Calculated properties

When wurtzite boron nitride (ε_biax = -1% in the (101̄0) plane) is calculated with non-SCC DFTB (tight binding), the lowest Γ-point phonon frequency excluding acoustic modes (imaginary reported as negative) is 468.1 cm⁻¹. We ran SevenNet-0 (machine-learned potential) on ScAl3O6 in R3 and found that its lowest Γ-point phonon frequency excluding acoustic modes (imaginary reported as negative) is 234.8 cm⁻¹. When Pb₃SnO in Pm3̄m is calculated with optB88-vdW, the lowest Γ-point phonon frequency excluding acoustic modes (imaginary reported as negative) is 34.26 cm⁻¹. We ran PET-OMAD-S (machine-learned potential) on HgBiS₂ in P3m1 and found that its lowest Γ-point phonon frequency excluding acoustic modes (imaginary reported as negative) is 19.24 cm⁻¹.